| Formula | System | Theory | Remark | Core-level Cu 2p3/2 binding energy (from the Fermi level, calibrated to one measured line) [eV] | Core-level Cu 2p3/2 binding-energy shift (relative to the substrate's own line) [eV] |
|---|---|---|---|---|---|
| clean Cu(111) | surface Cu atom (bonded to 9 Cu, and to C of the adsorbate; 0.1 Å above the adsorbate-free surface's top heavy atom; one of 3 alike) beside intact adsorbed CF, adsorbed at an areal density of 1.14/nm² | RPBE ΔSCF on r²SCAN+rVV10 geometries | its lab check passed, but had no case like this | 933.00 | 0.19 |